| formula | space group | method | cell volume per atom [Å3/atom] |
|---|---|---|---|
| SiB2CS2 | P3m1 | r2SCAN+rVV10 | 12.6 |
| BaLa2SnTe2 | P-3m1 | DFT (r2SCAN) | 38.2 |